DFT results

formula, case, functional, result
non-polar orthorhombic (Pbcn) Hf0.5Zr0.5O2 with N on 1.56% of the anion sites and F on 1.56% of the anion sites, "stress-free, one quasi-random Hf16Zr16O62NF cell", r2SCAN+rVV10, effective coordination number of N 3.0; mean bond length of N 2.046 Å; effective coordination number of F 2.9; mean bond length of F 2.255 Å
"(Mg, V) co-doped layered hexagonal AlN with 25% Mg and 12.5% V on the cation sites, layers held flat", "0 GPa, Al30Mg12V6N48 quasirandom supercell, single configuration", r2SCAN+rVV10, effective coordination number of N 4.5; mean bond length of N 1.964 Å
zinc blende AlN with Be on 8.33% of the cation sites and Hf on 8.33% of the cation sites, "stress-free, one quasi-random Al40Be4Hf4N48 cell", r2SCAN+rVV10, effective coordination number of N 4.0; mean bond length of N 1.897 Å
wurtzite AlN with Sr on 25% of the cation sites and Sn on 25% of the cation sites, "stress-free, one quasi-random Al24Sr12Sn12N48 cell", r2SCAN+rVV10, effective coordination number of N 3.0; mean bond length of N 1.968 Å
"(Mg, Si) co-doped layered hexagonal AlN with 8.33% Mg and 8.33% Si on the cation sites, layers held flat", "wz (0001) in-plane lattice, ε_∥ = +1%, 1 SQS, Al40Mg4Si4N48", r2SCAN+rVV10, effective coordination number of N 3.7; mean bond length of N 1.845 Å
Be/Hf co-doped rocksalt GaN with 8.33% Be and 8.33% Hf on the cation sites, "0 GPa, Ga40Be4Hf4N48 quasirandom supercell, single configuration", r2SCAN+rVV10, effective coordination number of N 5.2; mean bond length of N 2.066 Å
"(Zn, Hf) co-doped layered hexagonal AlN with 8.33% Zn and 8.33% Hf on the cation sites, layers held flat", "wz (0001) in-plane lattice, ε_∥ = 0%, 1 SQS, Al40Zn4Hf4N48", r2SCAN+rVV10, effective coordination number of N 3.5; mean bond length of N 1.849 Å
zinc blende AlN with In on 16.7% of the cation sites and Y on 16.7% of the cation sites, "stress-free, one quasi-random Al32In8Y8N48 cell", r2SCAN+rVV10, effective coordination number of N 3.5; mean bond length of N 1.958 Å
rock salt GaN with Li on 4.17% of the cation sites and Ti on 8.33% of the cation sites, "stress-free, one quasi-random Ga42Ti4Li2N48 cell", r2SCAN+rVV10, effective coordination number of N 5.9; mean bond length of N 2.103 Å